When an In atom (neighbours O at 2.15, 2.23, 2.33, 2.34, 2.51 and 2.56 Å; H at 1.73 Å; nearest metal Zn at 3.29 Å; 1.73 Å from the defect) at an O vacancy with one H 2.8 Å away (charge -1; as H on metal; the missing O was bonded to 3 In; the metals nearest to the vacant site are In at 1.5 Å, In at 1.9 Å, In at 2.3 Å, In at 2.8 Å and In at 3.4 Å) in amorphous oxide of In and Zn in the atomic ratio 5:1 is calculated with r2SCAN ΔSCF (remark: not checked against measurements; a learned potential made the glass; metals trap two of the electrons, and in HSE06 such forms are almost never as stable as charge +1; without the cell's charged background, about 0.2 eV higher per unit of positive charge), the In 3d core-level binding energy shift relative to the In average in the defect-free film is -0.05 eV.
We ran ωB97X-D3(BJ) on gaseous GaMe2(hmds)⁺ (doublet, cation of: (bis(trimethylsilyl)amido)dimethylgallium) and found that its Hirshfeld charge on Ga is 0.56 e, its Hirshfeld charge q(CH3) of each methyl ligand is -0.07 e, its Hirshfeld group charge of the hmds ligand is 0.57 e, its integrated spin density on the Ga atom (Hirshfeld partitioning) is 0.02, its Hirshfeld spin population on each methyl ligand is 0.03 and its Hirshfeld spin population on the bis(trimethylsilyl)amido ligand is 0.93.
When an H atom (of a hydroxyl; nearest O at 0.975 and 2.35 Å; its O has In at 2.30 Å (which has 6 O), In at 2.31 Å (6 O)) at interstitial H (charge -1; as a hydroxyl; nearest metals In at 2.7 Å, In at 2.8 Å, Zn at 2.9 Å, In at 3.2 Å and In at 3.3 Å) in amorphous 10:1:1 indium-gallium-zinc oxide is calculated with DFT (r2SCAN) (remark: such values missed their lab check, which had only other elements; a learned potential made the glass; it may ionize in a larger cell; metals trap two of the electrons, and in HSE06 such forms are almost never as stable as charge +1), the ²H quadrupole coupling C_Q (eQV_zz/h) is 0.280 MHz and the ηQ is 0.06.
We ran DFT (r2SCAN) on Si3Ge (P-4m2) with Sb on 1.04% of the Si sites (3.8×10²⁰ cm⁻³) (ordered alloy, periodic array of neutral dopants, site beside 2 Si and 2 Ge, at the undoped r2SCAN lattice, site symmetry mm2, no spin-orbit coupling) (remark: not checked against measurements; another form is close in energy, and other methods may prefer it) and found that its free electrons per dopant is 1.